Bi3SbS4Te2 (Pm) was studied in r²SCAN+D3(BJ), where its E_form equals -0.32 eV/atom.
the aluminum gallium titanium oxide Al2Ga2TiO8 (C2/m, no. 12) was studied in r2SCAN meta-GGA, where its E_form equals -2.83 eV/atom.
S2TeY2 (P-3m1, no. 164) was studied in r2SCAN meta-GGA, where its direction-averaged hole mass mh (harmonic mean) equals 0.410 m₀.
Within GGA-PBEsol, ordered Cs2SiAs0.5P1.5 (Cm, no. 8) is found to have a longitudinal sound velocity vl (polycrystalline) of 2.816 km/s, a polycrystalline transverse sound velocity of 1.495 km/s and a Debye characteristic temperature from elastic data of 155.6 K.
SrH2Se2 (C2/m) was studied in PET-MAD-S 1.6+D3(BJ) (machine-learned potential), where its volume equals 24.3 Å³ per atom.
Within GGA-PBEsol, C3Si2 (I41/amd, no. 141) is found to have a volume of 9.2 Å³ per atom.
HgIn2Se4 (mercury indium selenide) (P-42m, no. 111) was studied in r2SCAN meta-GGA, where its E_form equals -0.59 eV/atom.
Within GGA-PBEsol, the scandium nickel silicide ScNi2Si (P63/mmc, no. 194) is found to have an electronic density of states near the Fermi level (within about 0.2 eV) of 0.519 states/eV per atom, a G_Hill of 77.65 GPa, an aggregate Young's modulus Y (VRH) of 199.1 GPa, an elastic stiffness coefficient c11 of 295.3 GPa, an elastic stiffness coefficient c12 of 125.2 GPa and an elastic stiffness coefficient c13 of 86.12 GPa.